DFT results

With PBE, we obtain for monoclinic AlGaO<sub>3</sub> (100) in C2/m (10.4 Å slab) a γ<sub>surf</sub> of 0.6 J/m².
Calculations on Al<sub>3</sub>PAs<sub>2</sub> in P3m1 with r2SCAN+D3(BJ) (remark: doubtful: it includes the strain energy of another functional's geometry) yield a formation energy from the elements of -0.6 eV atom⁻¹.
Calculations on a (110) slab of TaV<sub>4</sub> (approximately 8 Å thick, {321} in cubic notation) with PBE yield an electronic density of states near the Fermi level (within about 0.2 eV) of 1.470 states/eV per atom.
With PBEsol, we obtain for trinickel silicide in R-3m (at a (111) biaxial strain of +1.2%) (remark: doubtful) an electronic density of states near the Fermi level (within about 0.4 eV) of 0.517 states/eV per atom.
Calculations on Pd<sub>2</sub>AgSn<sub>2</sub> in P3m1 with PBEsol yield a volume of 19 Å³/atom.
Calculations on NaLiTaNbO<sub>6</sub> in C2 with HSE06@PBE yield a calculated bandgap of 5.9 eV.
Calculations on WTiN<sub>2</sub> in P-3m1 with PBE yield a unit-cell parameter a of 2.855 Å, a length of lattice vector c of 5.635 Å, a volumetric mass density of 10.84 g cm⁻³, a mean nearest-neighbour distance of 2.156 Å and a closest atom–atom distance of 2.143 Å.
With PBE, we obtain for MoAg (010) in P2<sub>1</sub>/m (10.2 Å slab) an electronic density of states near the Fermi level (within about 0.2 eV) of 0.647 states/eV per atom.
Calculations on NaBi (110) in P4/mmm (12.0 Å slab) with PBEsol yield a γ<sub>surf</sub> of 0.4 J/m².
With PBEsol, we obtain for a neutral Mg vacancy (6-fold site) in Mg3Sb2 in P-3m1 (45-atom cell, Sb-rich) a ΔE<sub>f</sub> of 1.3 eV.
With SevenNet-0 (machine-learned potential), we obtain for ScGaO3 in R-3 a volume of 11 Å³/atom.
Calculations on Zr-site Hf in Zr<sub>2</sub>TiSnN<sub>4</sub>Cl<sub>4</sub> in Fmm2 (1 of 6 replaced) with PET-OMat-S (machine-learned potential) (remark: doubtful: it includes the strain energy of another functional's geometry) yield a ΔE<sub>sub</sub> of -0.2 eV.
With PBEsol, we obtain for Ge-site Sb (site 1 of 2) in Si<sub>3</sub>CGe<sub>2</sub> in P3m1 (1 of 8 replaced) a unit-cell parameter a of 3.668 Å, a length of lattice vector c of 9.106 Å, a mean dopant-site bond length (CN = 4) of 2.505 Å and a per-atom volume change ΔV/V<sub>0</sub> of 2.392 %.
Calculations on a Nb_Y⁰ center in YNbMo4 in F-43m, no. 216 (24-atom cell, from the pure elements) with PET-OMat-S (machine-learned potential) yield a ΔE<sub>f</sub> of 0.1 eV.
Calculations on a neutral W-on-Ti antisite in TiWAl4 in Amm2 (36-atom cell) with PBE yield a mean outward NN displacement Δr around the defect of -0.003 Å and a maximum host-atom displacement of 0.076 Å.
With MACE-MPA-0+D3(BJ) (machine-learned potential), we obtain for In<sub>2</sub>TeSe in R3m a formation energy from the elements of -0.4 eV atom⁻¹.
Calculations on Pb<sub>3</sub>Sn<sub>2</sub>Se<sub>3</sub>S<sub>2</sub> in Cm with LDA yield a volume of 26 Å³/atom.
With PET-OMat-S (machine-learned potential), we obtain for a neutral Sn vacancy in KInSn in F-43m (24-atom cell, from the pure elements) a ΔE<sub>f</sub> of -0.5 eV.
Calculations on InGaAlN<sub>3</sub> (010) in Cm (4.9 Å slab) with HSE06@PBE yield an electron affinity (EA) of 4.0 eV.
Calculations on a neutral In vacancy (site 1 of 3) in InGaAs2 in P3m1 (48-atom cell, from the pure elements) with MACE-MPA-0 (machine-learned potential) yield a ΔE<sub>f</sub> of 2.1 eV.
Calculations on the (010) surface of rammelsbergite (NiAs2) in Pnnm (8.6 Å film) with PBEsol yield an electronic density of states near the Fermi level (within about 0.2 eV) of 0.483 states/eV per atom.
Calculations on Mn-site Ga in Ba<sub>2</sub>Mn<sub>2</sub>Bi<sub>2</sub>O in P6<sub>3</sub>/mmc (with 25% gallium) with PBEsol (remark: not the ground state) yield a unit-cell parameter a of 4.776 Å, a length of lattice vector c of 19.61 Å, a mean dopant–nearest-neighbour distance of 1.960 Å and a per-atom volume change ΔV/V<sub>0</sub> of 0.441 %.
With MACE-MPA-0 (machine-learned potential), we obtain for In-site Zn (site 2 of 2) in Zr<sub>3</sub>Ag<sub>3</sub>In<sub>2</sub> in Pmm2 (1 of 8 replaced) a ΔE<sub>sub</sub> of 0.3 eV.
With MS2, we obtain for MgCd<sub>2</sub>ZnTe<sub>4</sub> in Cm (remark: doubtful: it includes the strain energy of another functional's geometry) a formation energy from the elements of -0.5 eV atom⁻¹.
With PET-OMat-S (machine-learned potential), we obtain for K2PbP3 in R-3m a K<sub>0</sub> of 38 GPa.
With r2SCAN, we obtain for an isolated sheet of HfZrSe<sub>2</sub>Te<sub>2</sub> in P2/m (layer number N = 1) an electronic density of states near the Fermi level (within about 0.2 eV) of 0.108 states/eV per atom.
Calculations on Ti<sub>4</sub>NbRu<sub>5</sub> in P4/m with PBEsol yield a lowest optical phonon frequency at Γ (imaginary shown as negative) of 136.2 1/cm.
With r2SCAN+D3(BJ)-ATM, we obtain for the neutral N vacancy in AlGaN<sub>2</sub> in R-3m (52-site supercell) a calculated widest band gap in the vicinity of the Fermi level of 2.631 eV and a calculated occupied-unoccupied gap of 0.000 eV.
Calculations on YAgTi<sub>2</sub>O<sub>6</sub> in Pmn2<sub>1</sub> with PBEsol yield a volumetric mass density of 5.829 g cm⁻³, a mean nearest-neighbour distance of 1.981 Å, a unit-cell parameter a of 7.589 Å, a b-axis lattice constant of 5.531 Å, a length of lattice vector c of 5.273 Å and an Ag–neighbour distance averaged over the 3 closest atoms of 2.335 Å.
Calculations on BeNi<sub>3</sub>Al<sub>2</sub> in Cmmm with MACE-MPA-0 (machine-learned potential) yield a volume of 11 Å³/atom.
Calculations on Ge-site Bi (site 3 of 3) in Ge<sub>3</sub>Si<sub>3</sub>N<sub>8</sub> in Cc (1 of 6 replaced) with PBEsol (remark: doubtful: it includes the strain energy of another functional's geometry) yield a ΔE<sub>sub</sub> of 4.7 eV.
Calculations on BiBr3 in P-31m with vdW-DF-cx yield a hole effective mass (harmonic mean over directions) of 1.253 mₑ.